Cd4SSeTe2 (space group Amm2), neutral F interstitial, 32-atom cell
functional: r2SCAN meta-GGA
maximum change in position of a host atom: 0.273 Å

BaCa2Au2 (space group I4/mmm)
functional: DFT (PBEsol)
remark: without LO-TO splitting
maximum zone-center phonon frequency (no LO-TO splitting): 227 cm-1

SnCaO3, film with its surfaces parallel to the (110) planes, ~12 Å thick, indexed on the ordered crystal's axes
functional: MS1
calculated electronic band gap: 2.03 eV

AlZnAu2Mg(11-20) slab (space group No. 156), 6.7 Å thick
functional: PET-OMat-S (machine-learned potential)
E_surf: 0.80 J m-2